First-principles data

amorphous SiO2 with 4.1 OH per nm², reaction O-[C3H9Si]* + Zr(NMe2)4 → O-Zr(NMe2)3* + [C3H9Si]NMe2 (Zr(NMe2)4 = tetrakis(dimethylamido)zirconium) at a full inhibitor layer of (dimethylamino)trimethylsilane (bound by SiMe3(NMe2) + H* → SiC3H9* + C2H7N; 2.8 per nm²), less one molecule per cell,, 1.45 nm² cell, gas at 10 Pa by transition-state theory on HSE06-D3(BJ)//r²SCAN+rVV10 (remark: not checked against measurements; one patch of a glass that a learned potential made; the slab has a lower form; with estimated vibrations) -> log10 of the rate constant of the reaction from the adsorbed state in s⁻¹ (250 °C) -14.0
a-Si3N4 with 4.3 NH2/nm² and 4.3 NH/nm², reaction N-[C3H7Cl2Si]* + Hf(NMe2)4 → N-Hf(NMe2)3* + [C3H7Cl2Si]NMe2 (Hf(NMe2)4 = tetrakis(dimethylamido)hafnium) at a full inhibitor layer of trichloro(propyl)silane (bound by Si(nPr)Cl3 + H* → SiC3H7Cl2* + HCl; 2.6 per nm²), 1.16 nm² cell, gas at 10 Pa by transition-state theory on rev-vdW-DF2//r²SCAN+rVV10 (remark: not checked against measurements; from a constrained structure, not a true saddle; its edge-sharing tetrahedra may be unusually reactive; one patch of a glass that a learned potential made; the slab has a lower form; with estimated vibrations) -> log10 of the rate constant of the reaction from the adsorbed state in s⁻¹ (250 °C) -45.7